We ran r2SCAN on monoclinic (P21/c) Hf0.75Zr0.25O2 with La on 12.5% of the cation sites and compensating vacancies on 3.12% of the O sites (stress-free, one quasi-random Hf21Zr7La4O62 cell) (remark: not checked against measurements) and found that its mean optical dielectric constant is 4.55.

We ran r2SCAN+rVV10 on a t-HfO2 (112) slab in vacuum (P42/nmc, 5 cation layers) (indexed on a 3.6 × 3.6 × 5.2 Å cell, bare, held to its symmetry) (remark: not checked against measurements; keeps its phase only while its symmetry is held) and found that its ECN of cation layer 1 from each surface, averaged over the two sides is 5.3, its ECN of cation layer 2 from each surface, averaged over the two sides is 6.5 and its ECN of cation layer 3 from each surface, averaged over the two sides is 7.6.

When the reaction acetone → C3H5O* + H* (by C-H scission) on clean ruthenium (0001) surface (1.01 nm² cell, gas at 10 Pa) is calculated with transition-state theory on optB88-vdW//r2SCAN+rVV10 (remark: r2SCAN+rVV10 missed its lab check on sticking probabilities; assumes that the H is carried off), the log10 of the net rate per site in s⁻¹ at 150 °C, ignoring competing reactions is 4.5, the log10 of the net rate per site in s⁻¹ at 250 °C, ignoring competing reactions is 4.2, the log10 of the net rate per site in s⁻¹ at 350 °C, ignoring competing reactions is 3.6 and the log10 of the net rate per site in s⁻¹ at 450 °C, ignoring competing reactions is 3.0.

We ran RPBE on rescaled rev-vdW-DF2 geometries on Al in place of one Ti atom 1.3 Å below the Si-terminated C49-TiSi2(021) surface (axes a < c < b, Al relaxes off the site) (remark: the same calculation in rev-vdW-DF2 missed its lab check on pure metals; the real surface would probably be partly covered by its own adatoms; reference state: metastable, as a structure with a displaced host atom lies lower) and found that its segregation energy ΔE_seg referenced to a like site 4.5 Å beneath the surface (negative values favour this site) is -1.14 eV.

We ran r2SCAN+rVV10 on the reaction O-H* + HfI4 → O-HfI3* + HI on a-SiO2 slab with 4.1 surface OH per nm² (1.45 nm² cell) (remark: not checked against measurements; one patch of a glass that a learned potential made; the slab has a lower form) and found that its E(adsorbed products) − E(separated reactants) is -0.90 eV, its reaction energy from the separated reactants to the separated products is -0.58 eV and its byproduct desorption energy, E_des is 0.32 eV.

When an O atom (neighbours Ga at 1.88 Å (which has 3 O), Ga at 2.01 Å (4 O), Zn at 2.07 Å (5 O), In at 2.30 Å (5 O); 2.92 Å from the defect) at an O vacancy (charge +1; the missing O was bonded to 2 Ga and 1 Zn; nearest metals Ga at 1.7 Å, Ga at 1.8 Å, Zn at 2.0 Å, Ga at 2.7 Å and Zn at 3.4 Å) in amorphous mixed oxide of indium, gallium and zinc in the atomic proportions 1:3:2 is calculated with HSE06 on r2SCAN geometries (remark: not checked against measurements; a learned potential made the glass; this form is never the stable one in HSE06), the ¹⁷O isotropic hyperfine coupling constant is -47.7 MHz, the ¹⁷O hyperfine principal value (smallest in magnitude) is -36.2 MHz, the principal ¹⁷O hyperfine coupling constant of intermediate magnitude is -36.5 MHz and the largest-magnitude ¹⁷O A-tensor principal component is -70.3 MHz.

We ran ωB97M-V//ωB97X-D3(BJ) on gaseous MoBr2(CO)3⁻ (anion of: dibromotricarbonylmolybdenum) and found that its ground-state multiplicity is 2.

When C2H4/Ir(111) is calculated with detailed balance with unit sticking on r2SCAN+rVV10//rev-vdW-DF2 (remark: the same calculation in rev-vdW-DF2 missed its lab check on binding energies), the lg(k_des/s⁻¹) at T = 200 °C is 0.4, the lg(k_des/s⁻¹) at T = 300 °C is 3.2 and the lg(k_des/s⁻¹) at T = 400 °C is 5.2.

We ran scalar-relativistic LDA on an isolated S⁰–La⁰ atom pair (lowest electronic state found, head-on collision, by centre-of-mass energy) (remark: not checked against measurements) and found that its distance of closest approach r_0 at E = 1000 eV is 0.579 Å and its distance of closest approach r_0 at E = 3000 eV is 0.3938 Å.

When the gas-phase reaction ZrF4 → ZrF3 + F is calculated with optB88-vdW//PBE0-D3(BJ) (remark: not checked against measurements), the enthalpy change for the reaction at 298 K is 667.8 kJ mol⁻¹.

When an O atom (bonded to 2 In and 1 Ga; 3.50 Å from the defect) at an O vacancy holding one H (charge +1; as H on metal; the missing O was bonded to 3 In; nearest metals In at 1.9 Å, In at 2.1 Å, In at 2.1 Å, Zn at 3.2 Å and Zn at 3.4 Å) in a-InGaZnO4 (low density, 4.75 g/cc) is calculated with LAK on r2SCAN geometries (remark: such values missed their lab check; a learned potential made the glass), the ¹⁷O quadrupolar coupling constant C_Q is 3.00 MHz.

We ran HSE06 on a Ge dangling bond (backed by two Si and one Ge) with added H near the interface of SiO2 on relaxed Si0.25Ge0.75(001) (1.4 Å into the Si0.25Ge0.75 from interface 1) (remark: one site in one model; a lower structure may be missing; this method missed its lab check) and found that its passivation reaction energy relative to H2 molecules, with the Fermi level at Si0.25Ge0.75 midgap (negative if exothermic) is -0.79 eV.

When wurtzite AlN with Sc on 50% of the cation sites ((0001) film at -1% biaxial strain, one quasi-random Al24Sc24N48 cell) is calculated with r2SCAN+rVV10 (remark: not checked against measurements), the stiffened longitudinal acoustic velocity along c is 7.96 km/s.

We ran r2SCAN+rVV10 on the etch step F2(g) → F (on the site's neighbour H) + F (on the site's own Si), with the surface's Si-H parted, which frees HF (the first reaction of F2 near the Si-Si back bond of (*Si)(*SiH)2SiH) on Si(110), with one H on each top Si atom (1.25 nm² cell) (remark: this method missed its lab check on barriers; another bond may react more easily; no saddle was found) and found that its activation energy relative to the start of the reaction path is 0.00 eV.

We ran scalar-relativistic ωB97M-V on an isolated Ne⁰–Cr⁰ atom pair (lowest electronic state found, head-on collision, by centre-of-mass energy) (remark: not checked against measurements) and found that its distance of closest approach r_0 at E = 1 eV is 1.948 Å, its distance of closest approach r_0 at E = 3 eV is 1.615 Å, its distance of closest approach r_0 at E = 10 eV is 1.337 Å, its distance of closest approach r_0 at E = 30 eV is 1.101 Å, its distance of closest approach r_0 at E = 100 eV is 0.813 Å and its distance of closest approach r_0 at E = 300 eV is 0.586 Å.

When an N atom (bonded to 1 Si at 1.94 Å and 3 Ga at 1.97 to 2.13 Å; 1.9 Å from the defect's centre; 0.6 Å into the Al0.25Ga0.75N from the interface at the N face (000-1) of Al0.25Ga0.75N) at a Si dangling bond (backed by three N) (charge +1; 0.6 Å into the amorphous Si3N4 from the interface at the N face (000-1) of Al0.25Ga0.75N) in a stack of Si3N4 on the polar faces of Al0.25Ga0.75N is calculated with HSE06 ΔSCF (remark: atoms' shifts narrowly missed their lab check; one small model of the interface), the N 1s binding energy shift with respect to the same atom without the defect is 1.82 eV.

We ran DD-PBE0 on substitutional N on the O site in amorphous In-Zn-O (In:Zn = 1:2) (at an O site originally bonded to Zn at 1.96 Å, Zn at 2.03 Å, In at 2.06 Å, In at 2.46 Å) (remark: a learned potential made the glass; not checked against measurements, and a related check on crystals missed; one site in one model) and found that its reaction energy E_r for occupying the vacant O site from ½N2 (charge state going from 0 to -1, electron chemical potential at the CBM, negative if downhill) is 1.22 eV and its reaction energy E_r for occupying the vacant O site from ½N2 (charge state going from +2 to -1, electron chemical potential at the CBM, negative if downhill) is -1.31 eV.

We ran HSE06 on a single oxygen vacancy with an added NH unit near the amorphous HfO2/amorphous In2O3 heterointerface (0.6 Å into the amorphous In2O3 from interface 1) (remark: one site in one model; the glass itself may hold the carrier; the passivant doesn't stay bonded at the defect; includes a wider rearrangement of the stack; this method missed its lab check) and found that its defect level (+4/+2) above E_V of a-In2O3 is 1.50 eV.

We ran r2SCAN on a defect pair of a native N interstitial and the H interstitial in gallium nitride (GaN) (charge 0, C1 symmetry, atom: the defect's H, with 1 N as neighbours) and found that its on-site force constant along the stiffest axis (all other atoms fixed) is 37.1 eV/Å², its self-force constant along the middle principal axis with the rest of the lattice frozen is 7.32 eV/Å², its minimum principal value of the onsite force-constant tensor Φ_ii (all other atoms clamped) is 4.48 eV/Å² and its H − D isotopic difference in harmonic zero-point vibrational energy (ZPVE) is 100 meV.

We ran r2SCAN+rVV10//rev-vdW-DF2 on the reaction CH3C* → CH2C* + H* on Mo(321) (remark: not checked against measurements) and found that its reaction energy relative to isolated adsorbed species, without coadsorbate interactions is -0.69 eV.

When the reaction O-H* + HfCl4 → O-HfCl3* + HCl on amorphous Si2N2O (1.7 NH2/nm², 3.4 OH/nm², 3.4 NH/nm²) (1.18 nm² cell, gas at 10 Pa) is calculated with transition-state theory on HSE06-D3(BJ)//r2SCAN+rVV10 (remark: r2SCAN+rVV10 missed its lab check on sticking probabilities; includes a surface proton's move; its edge-sharing tetrahedra may be unusually reactive; one patch of a glass that a learned potential made; the adsorbed by-product has given its proton to another atom; the saddle may be that of another motion; the slab has a lower form), the log10 of the net rate per site in s⁻¹ at 150 °C, ignoring competing reactions is -0.3, the log10 of the net rate per site in s⁻¹ at 250 °C, ignoring competing reactions is 2.7, the log10 of the net rate per site in s⁻¹ at 350 °C, ignoring competing reactions is 3.9 and the log10 of the net rate per site in s⁻¹ at 450 °C, ignoring competing reactions is 4.0.

When a defect pair of an Al monovacancy and C replacing N in aluminum nitride (AlN) (charge -1, spin 1/2, about Cs symmetry, nucleus: N with 3 Al at 1.80 to 1.83 Å, 3.44 Å from the atom with the most spin, mean of 2 alike) is calculated with r2SCAN on HSE06 geometries (remark: this charge is never the stable one; in a test radical the isotropic part was over 25% off the all-electron value), the isotropic part of the nitrogen-14 hyperfine tensor is 6.10 MHz and the b(¹⁴N) in A∥ = a + 2b is 3.64 MHz.

We ran ωB97M-V//ωB97X-D3(BJ) on the gas-phase dissociation AsH(iPr)⁺ (rearranged) → AsH + iPr⁺ (remark: not checked against measurements) and found that its dissociation energy at 0 K is 1.81 eV.

When interstitial C next to interstitial C in C [Fd-3m] (charge +1, spin 1/2, about C2h symmetry, nucleus: C with 4 C at 1.55 to 1.65 Å, 2.4 Å from the atom with the most spin, mean of 2 alike) is calculated with r2SCAN on HSE06 geometries, the net unpaired spin inside the atomic Voronoi polyhedron is 0.015 electrons.